Simulation summary

crystal	symmetry	theory	result
La8P3Se4S	R-3m	r2SCAN+rVV10	ρ × λ (worst axis) 27.4 ×10⁻¹⁶ Ω m²
La8CuGa2	C2/m	r2SCAN	interband part of Im ε(ω) at a photon energy of 3 eV 10; interband part of Im ε(ω) at a photon energy of 5 eV 4.9